DFT results

Crystal & Symmetry & System & Theory & Remark & Result \\
\hline
tetragonal KNi$_{2}$Se$_{2}$ & I4/mmm, no. 139 & (001) biaxial strain, ε = +2% & DFT (PBEsol) & - & lowest zone-centre optic mode frequency (negative when imaginary) 28.89 cm⁻¹ \\
monoclinic titanium orthosilicate (TiSiO$_{4}$) & C2, no. 5 & (001) biaxial strain, ε = -1% & CHGNet 0.3.0 (machine-learned potential) & - & cell volume per atom 20 A^3/atom \\
trigonal Ge$_{5}$Si$_{7}$ & P3m1, no. 156 & -1.5% biaxial (10$\bar{1}$0) strain at constant perpendicular cell length & DFT (PBE) & - & energy relative to the unstrained structure 6.232 meV per atom; average in-plane normal stress (+ tensile, − compressive) -3.165 GPa \\
hexagonal MgLaTl & P$\bar{6}$2m, no. 189 & +0.8% [11$\bar{2}$0] uniaxial strain & DFT (PBEsol) & doubtful & D(E) averaged from about 0.2 eV below to about 0.2 eV above E$_{F}$ 0.268 states/eV per atom \\
trigonal Y$_{3}$GaSb$_{4}$ & P3m1, no. 156 & at 8 gigapascals & PET-MAD-S 1.6 (machine-learned potential) & - & cell volume per atom 31 A^3/atom \\
InFeO3 & R-3 & - & DFT (PBE) & doubtful & electron band mass 2.48 mₑ \\
monoclinic MgZn$_{3}$O$_{4}$ & Pc, no. 7 & - & rigid-ion Morse (force field) & - & cell volume per atom 12 A^3/atom \\
CuPt-type InGaP$_{2}$ & - & - & GFN1-xTB (tight binding) & - & lowest zone-centre optic mode frequency (negative when imaginary) 53.90 cm⁻¹ \\
rhombohedral YInN$_{2}$ & R$\bar{3}$m, no. 166 & - & DFT (PBE) & - & computed direct band gap 1.763 eV \\
TiPtSi & Pnma & +0.8% biaxial strain in the (001) plane & DFT (PBE) & - & cell volume per atom 15 A^3/atom \\
cubic ScZrPd$_{4}$ & F$\bar{4}$3m, no. 216 & - & PET-OMat-S (machine-learned potential) & - & heat of formation -0.6 eV/atom \\
TaGe & F-43m & - & DFT (PBEsol) & - & cell volume per atom 25 A^3/atom \\
orthorhombic Ge$_{2}$SiN$_{4}$ & Imma, no. 74 & -3% biaxial (001) strain at constant perpendicular cell length & DFT (PBE) & - & electron band mass 0.38 mₑ \\
WSSe & - & sheet, +1.6% biaxial strain in its plane & DFT (PBE) & doubtful & electron affinity (EA) 3.6 eV \\
rhombohedral Ag$_{3}$Co$_{3}$Sn$_{2}$ & R3m, no. 160 & ferromagnetically ordered & DFT (PBEsol) & - & D(E) averaged from about 0.4 eV below to about 0.4 eV above E$_{F}$ 0.956 states/eV per atom; spin polarization near the Fermi level -53.59 %; largest local spin magnetic moment μ$_{spin}$ 1.310 μ_B \\
orthorhombic Ga$_{2}$AlAsSb$_{2}$ & Imm2, no. 44 & - & DFT (PBEsol) & - & hole effective mass (harmonic mean over directions) 0.088 mₑ \\